Calculated properties

r²SCAN+rVV10 with HSE06 band edges predicts that Fm-3m Ir(100) on I-42d MgGeP2(001) (remark: this method failed a lab check: a barrier's change between two metals on one substrate) has an electron barrier of 1.03 eV and a hole barrier of 1.06 eV.
r²SCAN+rVV10 gives rhombohedral Ba3As2O8(0001) with a rhombohedral PtCoO2(0001) overlayer, coincidence cell 2 (remark: this method failed a lab check: work of separation) a work of separation of 1.14 J/m².
HSE06 with spin–orbit coupling gives the junction between Ge and Al0.0625Ga0.9375As, coherently strained to (110)-oriented GaAs a hole barrier from the first layer into the second of 0.628 eV, a theoretical first layer's gap of 0.711 eV and a theoretical second layer's gap of 1.38 eV.
r²SCAN+rVV10 with HSE06 band edges gives P4/nmm HfSiS(001) on F-43m InP(110) (remark: this method failed a lab check: a barrier's change between two metals on one substrate) an electron barrier of 0.470 eV and a hole barrier of 0.912 eV.
r²SCAN+rVV10 gives tetragonal Ta2Si(112) with a cubic Al(111) overlayer a work of separation of 3.28 J/m², a shortest distance across of 2.51 Å and a contact potential of 0.266 eV.
r²SCAN+rVV10 with HSE06 band edges gives the trigonal BaMg2Sb2(0001)/trigonal HfSe2(0001) heterointerface a valence offset (film less substrate) of 0.730 eV and a conduction offset (film less substrate) of 0.897 eV.
r²SCAN+rVV10 predicts that tetragonal Mo3B2(100) with a hexagonal Mg(10-11) overlayer, coincidence cell 2 has a work of separation of 2.78 J/m², a shortest distance across of 2.30 Å and a contact potential of -0.724 eV.
r²SCAN+rVV10 gives orthorhombic Sb2S3(100) with a hexagonal Pt2Si3(10-10) overlayer a shortest distance across of 2.15 Å and an interface dipole of 0.402 eV.
r²SCAN+rVV10 predicts that orthorhombic BaTiO3(100) with a cubic PbS(100) overlayer has a work of separation of 1.41 J/m², a shortest distance across of 2.57 Å and an interface dipole of -0.535 eV.
r²SCAN+rVV10 predicts that R-3m RbLaO2(10-14) on Fm-3m ZrO2(110), fit 2 has a work of separation of 1.69 J/m², a shortest distance across of 2.14 Å and an interface dipole of -2.81 eV.
r²SCAN+rVV10 gives a film of Tl(0001) on quartz-structured SiO2(0001) a spacing of 3.36 Å.
evGW0 from r²SCAN predicts that NZP-type Hf2KO12P3 has a least direct gap by evGW0 of 8.98 eV.
r²SCAN+rVV10 with HSE06 band edges gives the orthorhombic Bi2TeO6(010)/tetragonal SrWO4(001) heterointerface a valence offset (film less substrate) of 1.06 eV and a conduction offset (film less substrate) of -1.92 eV.
r²SCAN+rVV10 gives cubic LuS(100) with a cubic Al(100) overlayer a work of separation of 1.51 J/m², a shortest distance across of 2.95 Å and a contact potential of 1.99 eV.
r²SCAN+rVV10 gives cubic BaSnO3(100) with a tetragonal PrOI(001) overlayer a work of separation of 0.376 J/m², a shortest distance across of 3.26 Å and an interface dipole of -0.991 eV.
PBEsol gives a bismuth copper oxytelluride(101) slab (P4/nmm) a work function of 3.66 eV.
r²SCAN+rVV10 predicts that monoclinic TaON(11-1) with a cubic ScPtSb(100) overlayer has a work of separation of 1.32 J/m², a shortest distance across of 2.08 Å and an interface dipole of -0.275 eV.
r²SCAN+rVV10 predicts that 1L-InSe/1L-MoTe2 has a binding energy of 14.1 meV/Å², a spacing of 3.73 Å and an interface dipole of 0.0853 eV.
r²SCAN+rVV10 with HSE06 band edges predicts that R3c Ag3AsS3(11-20) on P-421m BaS3(101) has a valence offset (film less substrate) of 0.583 eV and a conduction offset (film less substrate) of -0.0918 eV.
r²SCAN+rVV10 with HSE06 band edges predicts that the cubic La2O3(110)/orthorhombic Sb2Se3(100) heterointerface has a valence offset (film less substrate) of -1.60 eV and a conduction offset (film less substrate) of 1.97 eV.
r²SCAN+rVV10 with HSE06 band edges predicts that the hexagonal AgAlO2(10-10)/cubic SrTiO3(110) heterointerface has a valence offset (film less substrate) of 1.42 eV and a conduction offset (film less substrate) of 0.965 eV.
r²SCAN+rVV10 gives cubic ScB12(100) with a cubic ThN(100) overlayer, coincidence cell 4 a work of separation of 3.13 J/m², a shortest distance across of 1.57 Å and a contact potential of -2.29 eV.
r²SCAN+rVV10 predicts that a film of Cr(110) on BaF2(110) has a spacing of 2.25 Å.
r²SCAN+rVV10 predicts that Fm-3m MgSe(100) on Cmm2 V2MoO8(100) has a work of separation of 0.923 J/m², a shortest distance across of 1.99 Å and an interface dipole of -1.34 eV.
r²SCAN+rVV10 predicts that monoclinic In6S7(100) with a cubic AlAs(110) overlayer has a work of separation of 1.01 J/m², a shortest distance across of 2.23 Å and an interface dipole of -0.345 eV.
HSE06 with spin–orbit coupling gives the junction between In0.1875Al0.0625Ga0.75Sb and In0.5Al0.5Sb, coherently strained to (001)-oriented In0.375Al0.625Sb an electron barrier from the first layer into the second of 0.543 eV, a hole barrier from the first layer into the second of 0.247 eV, a theoretical first layer's gap of 0.239 eV and a theoretical second layer's gap of 1.03 eV.
r²SCAN+rVV10 gives cubic ZnS(110) with a cubic Cs2TeCl6(110) overlayer a work of separation of 0.309 J/m², a shortest distance across of 2.53 Å and an interface dipole of -1.11 eV.
r²SCAN+rVV10 gives tetragonal CuBS2(101) with a hexagonal Be(0001) overlayer, coincidence cell 3 (remark: this method failed a lab check: work of separation) a work of separation of 1.56 J/m².
r²SCAN+rVV10 predicts that trigonal SrMg2Bi2(0001) with a cubic Ta(111) overlayer (remark: this method failed a lab check: work of separation) has a work of separation of 2.52 J/m².
r²SCAN with HSE06 band edges predicts that the Ta3Ru–HfO2 interface (remark: a learned potential made the glass; doubtful) has a hole barrier of 4.04 eV.
HSE06 predicts that ordered CdSe0.2S0.8 (R3m) has a theoretical band gap of 1.68 eV.
r²SCAN+rVV10 gives cubic Gd2O3(110) with a cubic ScPd3(110) overlayer a shortest distance across of 2.01 Å and an interface dipole of 2.21 eV.